Relaxed structures from a DFT study of the aqueous equilibrium [Co(H2O)6]³⁺ + Br⁻ ⇌ [CoBr(H2O)5]²⁺ + H2O

They can include metastable forms and fragments. Learned potentials proposed many of the starting structures.

A dissolved species (1 Br, 1 Co, 10 H and 5 O atoms, charge +2, singlet), relaxed in B3LYP-D4 in a continuum of water:
17
pbc="F F F"
Co -0.188 0.105 0.063
Br -1.976 1.467 0.832
O -0.143 0.937 -1.67
O -1.419 -1.188 -0.645
O 1.263 -1.066 -0.589
O 1.106 1.355 0.736
O -0.066 -0.857 1.723
H -0.848 0.622 -2.266
H -0.183 1.911 -1.686
H -1.017 -2.076 -0.7
H -2.256 -1.295 -0.156
H 1.878 -1.34 0.115
H 1.807 -0.653 -1.284
H 0.776 2.263 0.864
H 1.895 1.43 0.167
H -0.889 -1.286 2.023
H 0.261 -0.328 2.474

A dissolved species (1 Br, 1 Co, 10 H and 5 O atoms, charge +2, singlet), relaxed in B3LYP-D4 in a continuum of water:
17
pbc="F F F"
Co -0.015 0.134 -0.235
Br 0.669 1.472 -2.071
O -0.851 -1.178 -1.364
O -0.652 -0.938 1.293
O -1.7 1.061 -0.168
O 1.607 -0.89 -0.35
O 0.738 1.379 1.026
H 1.747 -1.465 0.426
H -1.635 -0.85 -1.843
H -1.642 2.023 -0.311
H 1.224 2.118 0.615
H -0.048 -0.987 2.056
H 2.417 -0.354 -0.437
H -0.263 -1.574 -2.033
H -0.841 -1.86 1.038
H 1.363 0.965 1.651
H -2.118 0.944 0.707

A dissolved species (1 Br, 1 Co, 10 H and 5 O atoms, charge +2, singlet), relaxed in B3LYP-D4 in a continuum of water:
17
pbc="F F F"
Co 0.106 -0.238 0.088
Br 0.675 -2.335 1.051
O 1.925 0.386 0.073
O 0.417 -0.936 -1.679
O -0.45 1.518 -0.627
O -0.104 0.54 1.834
O -1.735 -0.779 -0.024
H 0.307 2.124 -0.721
H 2.58 -0.245 -0.277
H -0.362 -1.396 -2.044
H -0.919 1.07 1.919
H -1.987 -1.472 0.614
H -2.362 -0.045 0.114
H -0.119 -0.102 2.568
H 0.64 -0.239 -2.324
H 2.255 0.673 0.945
H -0.866 1.475 -1.508

A dissolved species (1 Br, 1 Co, 10 H and 5 O atoms, charge +2, singlet), relaxed in B3LYP-D4 in a continuum of water:
17
pbc="F F F"
Co 0.088 -0.29 0.04
Br 0.799 -2.362 0.962
O 1.901 0.338 -0.06
O 0.301 -0.985 -1.742
O -0.562 1.423 -0.686
O -0.106 0.492 1.787
O -1.735 -0.897 -0.005
H -0.262 2.201 -0.18
H 2.013 1.231 0.319
H -0.536 -1.002 -2.242
H -1.035 0.629 2.052
H -1.989 -1.487 0.729
H -2.366 -0.153 0.009
H 0.303 -0.023 2.506
H 0.933 -0.469 -2.277
H 2.548 -0.231 0.398
H -0.295 1.587 -1.61

A dissolved species (1 Br, 1 Co, 10 H and 5 O atoms, charge +2, singlet), relaxed in B3LYP-D4 in a continuum of water:
17
pbc="F F F"
Co -0.034 -0.38 -0.042
Br 0.409 -2.712 -0.216
O 0.921 -0.292 1.623
O -1.637 -0.746 0.964
O 1.541 -0.015 -1.088
O -1.103 -0.431 -1.638
O -0.435 1.551 0.072
H 1.55 -1.023 1.775
H 1.426 0.534 1.743
H -1.552 -0.495 1.902
H -2.414 -0.265 0.621
H 1.455 0.765 -1.668
H 2.347 0.129 -0.559
H -1.199 0.454 -2.039
H -0.76 -1.014 -2.34
H -0.858 1.81 0.912
H 0.343 2.13 -0.023

A dissolved species (1 Br, 1 Co, 10 H and 5 O atoms, charge +2, singlet), relaxed in B3LYP-D4 in a continuum of water:
17
pbc="F F F"
Co 0.276 0.218 -0.163
Br 1.792 1.954 -0.753
O -0.311 0.066 -1.987
O -1.094 1.53 0.175
O 0.907 0.247 1.65
O -1.003 -1.222 0.28
O 1.624 -1.104 -0.549
H -0.427 0.917 -2.449
H -1.169 -0.395 -2.046
H -1.117 1.863 1.092
H -1.995 1.211 -0.019
H 1.308 1.091 1.93
H 0.215 0.041 2.307
H -1.632 -0.991 0.989
H -0.584 -2.057 0.557
H 1.858 -1.641 0.23
H 1.351 -1.731 -1.244

A dissolved species (1 Br, 1 Co, 10 H and 5 O atoms, charge +2, quintet), relaxed in B3LYP-D4 in a continuum of water:
17
pbc="F F F"
Co -0.171 0.247 -0.546
Br -0.946 1.121 -2.563
O 1.824 0.368 -1.021
O -0.159 -1.719 -1.161
O -2.01 -0.029 0.324
O 0.586 -0.436 1.328
O -0.017 2.114 0.366
H -2.208 0.558 1.074
H 2.319 -0.47 -1.025
H 0.482 2.066 1.2
H 1.404 -0.96 1.263
H -0.944 -2.246 -0.932
H -0.036 -0.977 1.845
H -2.221 -0.932 0.621
H 2.348 0.993 -0.49
H -0.861 2.543 0.591
H 0.61 -2.241 -0.873

A dissolved species (1 Br, 1 Co, 8 H and 4 O atoms, charge +2, quintet), relaxed in B3LYP-D4 in a continuum of water:
14
pbc="F F F"
Co 0.187 -0.083 0.282
Br 1.416 -0.615 2.139
O 0.467 -1.487 -1.093
O -0.772 1.618 0.644
O -1.58 -0.99 0.64
O 1.471 1.033 -0.81
H -0.216 -2.144 -1.32
H 1.024 -1.351 -1.88
H -1.733 1.655 0.793
H -0.494 2.47 0.264
H -2.146 -0.666 1.363
H -1.627 -1.962 0.65
H 1.742 1.908 -0.479
H 2.263 0.615 -1.193

A dissolved species (1 Br, 1 Co, 10 H and 5 O atoms, charge +2, quintet), relaxed in B3LYP-D4 in a continuum of water:
17
pbc="F F F"
Co -0.376 -0.395 -0.301
Br -1.638 -2.046 -1.357
O 1.449 -0.967 -1.043
O -0.577 0.987 -1.833
O -0.035 -1.511 1.412
O 0.736 1.154 0.652
O -1.965 0.514 0.637
H 0.71 -2.136 1.371
H 2.11 -1.261 -0.392
H -2.042 0.366 1.595
H 1.68 0.956 0.778
H -0.407 1.9 -1.54
H 0.4 1.412 1.528
H -0.006 0.85 -2.61
H 0.109 -0.98 2.216
H -2.044 1.474 0.501
H 1.895 -0.317 -1.614

A dissolved species (1 Br, 1 Co, 10 H and 5 O atoms, charge +2, quintet), relaxed in B3LYP-D4 in a continuum of water:
17
pbc="F F F"
Co -0.263 0.312 0.464
Br -1.289 1.298 2.311
O -1.486 -1.328 0.337
O -1.447 1.307 -0.926
O 1.098 -0.782 1.572
O 0.66 -0.512 -1.268
O 1.16 1.776 0.214
H 1.915 -1.01 1.095
H -1.074 -2.194 0.506
H -2.378 1.028 -0.974
H 1.175 2.201 -0.661
H 0.567 -1.476 -1.358
H 0.767 -1.616 1.948
H -1.995 -1.42 -0.487
H 2.078 1.523 0.412
H -1.101 1.221 -1.832
H 1.612 -0.327 -1.353

A dissolved species with 12 outer waters (1 Br, 1 Co, 34 H and 17 O atoms, charge +2, singlet), relaxed in B3LYP-D4 in a continuum of water:
53
pbc="F F F"
Co -1.237 0.58 0.275
Br -2.454 2.405 1.293
O -1.785 1.168 -1.465
O -2.835 -0.522 0.367
O -0.254 -0.913 -0.532
O 0.326 1.682 0.162
O -0.613 -0.032 1.994
H -1.675 0.491 -2.2
H -2.748 1.434 -1.494
H -2.785 -1.28 -0.275
H -2.974 -0.916 1.263
H 0.374 -1.351 0.11
H 0.308 -0.617 -1.316
H 0.441 2.061 -0.748
H 1.175 1.173 0.362
H -1.318 -0.504 2.503
H -0.267 0.699 2.58
O 3.126 1.876 2.975
H 2.19 1.93 3.274
H 3.598 1.433 3.697
O 1.158 -0.153 -2.631
H 1.073 0.826 -2.631
H 2.098 -0.324 -2.387
O 2.564 0.43 0.745
H 2.271 -0.464 1.034
H 2.884 0.899 1.556
O 3.207 -3.177 -0.881
H 4.008 -3.626 -0.571
H 3.508 -2.286 -1.183
O 0.381 1.923 3.527
H 0.145 1.828 4.465
H -0.038 2.754 3.247
O 1.573 -2.114 0.991
H 2.17 -2.637 0.393
H 1.35 -2.681 1.744
O -1.531 -0.561 -3.468
H -1.877 -1.366 -3.032
H -0.559 -0.658 -3.433
O 3.661 -0.547 -1.556
H 3.446 -0.077 -0.713
H 4.476 -0.148 -1.896
O -4.346 1.908 -1.614
H -4.914 1.181 -1.915
H -4.632 2.083 -0.702
O 0.799 2.607 -2.343
H 0.046 3.002 -2.811
H 1.538 3.224 -2.468
O -2.325 -2.429 -1.481
H -1.406 -2.263 -1.181
H -2.486 -3.378 -1.369
O -2.769 -1.347 2.948
H -2.711 -2.286 3.189
H -3.359 -0.941 3.603
